Computed values

DFT (r2SCAN) run on NbWAl6 in P4/mmm, no. 123, at 16 GPa finished: ΔV/V0 = -8.699 %
rev-vdW-DF2 run on SnC3 in P-4m2, no. 115 finished: compression modulus = 192 GPa